Computed values

formula, space group, theory, K_0 [GPa], experiment
CdI2-type hafnium(IV) sulfide, -, PBE+D3(BJ), 40, bulk modulus 31.9 GPa
NbSi, "Cmmm, No. 65", r2SCAN meta-GGA, 172, -
Co2PAs, "P-6m2, No. 187", PET-OMat-S (machine-learned potential), 179, -
Hf3TiN4, "Pm-3m, No. 221", MACE-MPA-0 (machine-learned potential), 280, -
cubic KPbCl3, -, GGA-PBE, 22, -
BeZn2Se3, "Immm, No. 71", MACE-MPA-0 (machine-learned potential), 75, -
InAl2P3, "I-4m2, No. 119", PET-MAD-S 1.6+D3(BJ) (machine-learned potential), 77, -
CeFeRuP2, "I-4m2, No. 119", PET-OMat-S (machine-learned potential), 124, -
Ni2SSe, "P-6m2, No. 187", MACE-MPA-0 (machine-learned potential), 119, -
Al2AsSb, "P3m1, No. 156", GGA-PBEsol, 61, -
AuPdSn2, P-31m, MACE-MPA-0 (machine-learned potential), 82, -
In2GeSiO7, Cm, SevenNet-l3i5 (machine-learned potential), 132, -